When TiN(100) with one Ti at 0.2 Å depth replaced by Pt is calculated with rev-vdW-DF2, the height of Pt relative to the top atomic plane of the clean surface is 0.29 Å, the Pt displacement from the ideal lattice site is 0.46 Å, the nearest-neighbor Pt–N distance is 2.17 Å, the AIM atomic charge q_Pt is 0.46 e and the maximum displacement of the host atoms is 0.17 Å.